Crystal & Space group & System & Method & Voigt–Reuss–Hill shear modulus [GPa] & E$_{Hill}$ [GPa] & Poisson's ratio (Voigt–Reuss–Hill average) & Longitudinal sound speed in the polycrystalline material [km/s] & Transverse wave speed c$_{T}$ in a polycrystalline solid [km/s] & Θ$_{D}$ (elastic) [K] \\
\hline
ordered ZnTe$_{0.25}$S$_{0.25}$Se$_{0.5}$ & No. 17 & superlattice, 2/2 stacking & Stillinger-Weber (force field) & 33.11 & 86.97 & 0.314 & 4.884 & 2.546 & 295.9 \\